Formula & Space group & Theory & Total magnetic moment per atom [μB per atom] \\
\hline
Ni2Cu3 & C2/m & DFT (r2SCAN) & 0.00 \\
RuVO4 & I41md & DFT (r2SCAN) & 0.17 \\